formula	method	remark	minimum energy thermochemically required for the reaction at 0 K [eV]
gas-phase dissociative ionization e⁻ + ZrMeCl → ZrCl⁺ + CH3 + 2 e⁻	PBE0-D3(BJ)//ωB97X-D3(BJ)	not checked against measurements; a ground state's spin is unsure	9.66
electron-attachment-induced fragmentation of vapor-phase SeO₂F into SeOF⁻ and neutral O	r2SCAN-D4//ωB97X-D3(BJ)	not checked against measurements	1.13